Computed values

With PET-OMAD-S (machine-learned potential), we obtain for neutral antisite bismuth on the gold sublattice (Bi<sub>Au</sub>) in Au<sub>2</sub>Bi in Fd-3m (Bi-rich case, periodic cell with 24 atoms) a formation enthalpy of 0.66 eV.

With DFT-PBEsol, we obtain for a neutral missing hydrogen atom (v<sub>H</sub>) in AlSnN<sub>2</sub>H in P-6m2 (30-atom cell, μ<sub>i</sub> = μ<sub>i</sub>(pure element)) a formation enthalpy of 0.48 eV.

With SCAN, we obtain for a neutral Sn vacancy in TiSn3S8 in R-3m (24-atom cell, from the pure elements) (remark: doubtful: it includes the strain energy of another functional's geometry) a formation enthalpy of 2.19 eV.

With DFT-PBE, we obtain for a neutral Mo vacancy in HfMoN2 in P-6m2 (36-atom cell, from the pure elements) a formation enthalpy of 2.07 eV.

Calculations on a neutral missing tantalum atom (v<sub>Ta</sub>) in TaTiB<sub>4</sub> in P6/mmm (24-atom cell, μ<sub>i</sub> = μ<sub>i</sub>(pure element)) with DFT (r2SCAN) (remark: doubtful: it includes the strain energy of another functional's geometry) yield a formation enthalpy of 2.26 eV.

With PET-OMat-S (machine-learned potential), we obtain for a neutral missing ruthenium atom (v<sub>Ru</sub>) (next to 1 Ge, 6 Ru and 6 Si) in Ru<sub>4</sub>GeSi<sub>3</sub> in R3 (32-atom cell, μ<sub>i</sub> = μ<sub>i</sub>(pure element)) a formation enthalpy of 1.33 eV.

Calculations on a neutral missing gallium atom (v<sub>Ga</sub>) (site 4 of 4) in Ga<sub>2</sub>AlN<sub>3</sub> in P3m1 (48-atom cell, μ<sub>i</sub> = μ<sub>i</sub>(pure element)) with DFT-PBEsol yield a formation enthalpy of 7.41 eV.

With MACE-MPA-0 (machine-learned potential), we obtain for a neutral lithium interstitial defect (Li<sub>i</sub>) in Na<sub>3</sub>OCl in Pm-3m (40-atom cell, μ<sub>i</sub> = μ<sub>i</sub>(pure element)) a formation enthalpy of 1.52 eV.

Calculations on neutral antisite gallium on the manganese sublattice (Ga<sub>Mn</sub>) in L10 MnGa in P4/mmm (Ga-rich case, periodic cell with 32 atoms) with MACE-MPA-0 (machine-learned potential) yield a formation enthalpy of 0.38 eV.

Calculations on neutral antisite tin on the silicon sublattice (Sn<sub>Si</sub>) in SnSi<sub>3</sub>Ge<sub>4</sub> in P-43m (32-atom cell, μ<sub>i</sub> = μ<sub>i</sub>(pure element)) with DFT (r2SCAN) yield a formation enthalpy of 0.11 eV.

Calculations on a neutral missing silicon atom (v<sub>Si</sub>) (site 2 of 5) in GeSi<sub>5</sub>N<sub>8</sub> in Pm (28-atom cell, μ<sub>i</sub> = μ<sub>i</sub>(pure element)) with rVV10 (remark: doubtful: it includes the strain energy of another functional's geometry) yield a formation enthalpy of 10.92 eV.

Calculations on a neutral Sb vacancy (next to 4 Ga) in Ga2AlSb3 in I-4m2 (under -1% of biaxial strain in the (001) plane, 30-atom cell, from the pure elements) with DFT-PBEsol (remark: doubtful) yield a formation enthalpy of 2.85 eV.

Calculations on a neutral oxygen interstitial defect (O<sub>i</sub>) in rock-salt BaS in Fm-3m (S-rich case, periodic cell with 32 atoms) with DFT-PBEsol yield a formation enthalpy of -1.07 eV.

With PBE+D3(BJ), we obtain for a neutral missing tellurium atom (v<sub>Te</sub>) (site 4 of 4) in Mg<sub>2</sub>Zn<sub>3</sub>SeTe<sub>4</sub> in Cm (30-atom cell, μ<sub>i</sub> = μ<sub>i</sub>(pure element)) (remark: doubtful: it includes the strain energy of another functional's geometry) a formation enthalpy of 3.41 eV.

Calculations on a neutral C vacancy (site 4 of 4) in Hf2TaNbC4 in C2/m (32-atom cell, from the pure elements) with DFT-PBEsol (remark: doubtful: it includes the strain energy of another functional's geometry) yield a formation enthalpy of 1.33 eV.

Calculations on a neutral bismuth self-interstitial (Bi<sub>i</sub>) in Li<sub>2</sub>NbBiO<sub>6</sub> in R3 (40-atom cell, μ<sub>i</sub> = μ<sub>i</sub>(pure element)) with DFT-PBE yield a formation enthalpy of -2.77 eV.

With MACE-MPA-0+D3(BJ) (machine-learned potential), we obtain for neutral antisite zirconium on the cobalt sublattice (Zr<sub>Co</sub>) in ZrCoBi in F-43m (24-atom cell, μ<sub>i</sub> = μ<sub>i</sub>(pure element)) a formation enthalpy of 5.77 eV.

With DFT-PBE, we obtain for a neutral Sr vacancy in SrAu2 in P6/mmm (36-atom cell, Sr-rich) a formation enthalpy of 3.15 eV.

With SevenNet-0 (machine-learned potential), we obtain for a neutral missing chromium atom (v<sub>Cr</sub>) in spinel CdCr<sub>2</sub>S<sub>4</sub> in Fd-3m (28-atom cell, μ<sub>i</sub> = μ<sub>i</sub>(pure element)) a formation enthalpy of 3.58 eV.

Calculations on a neutral missing germanium atom (v<sub>Ge</sub>) in GeSi<sub>2</sub>O<sub>6</sub> in C2 (36-atom cell, μ<sub>i</sub> = μ<sub>i</sub>(pure element)) with DFT-PBEsol (remark: doubtful: it includes the strain energy of another functional's geometry) yield a formation enthalpy of 13.03 eV.

With DFT-PBE, we obtain for a neutral missing zirconium atom (v<sub>Zr</sub>) in HfZrC<sub>2</sub> in R-3m (28-atom cell, μ<sub>i</sub> = μ<sub>i</sub>(pure element)) (remark: doubtful: it includes the strain energy of another functional's geometry) a formation enthalpy of 9.17 eV.

With DFT-PBEsol, we obtain for neutral antisite silicon on the magnesium sublattice (Si<sub>Mg</sub>) in orthorhombic MgSiN<sub>2</sub> (32-atom cell, μ<sub>i</sub> = μ<sub>i</sub>(pure element)) a formation enthalpy of 4.11 eV.

Calculations on a neutral missing carbon atom (v<sub>C</sub>) (site 1 of 3) in Ta<sub>3</sub>NbC<sub>4</sub> in Pmmm (32-atom cell, μ<sub>i</sub> = μ<sub>i</sub>(pure element)) with DFT-PBEsol yield a formation enthalpy of 0.59 eV.

Calculations on a neutral missing fluorine atom (v<sub>F</sub>) (next to 2 F and 4 Na) in Na<sub>3</sub>HfF<sub>8</sub> in Cmcm (24-atom cell, μ<sub>i</sub> = μ<sub>i</sub>(pure element)) with SevenNet-l3i5 (machine-learned potential) yield a formation enthalpy of 0.15 eV.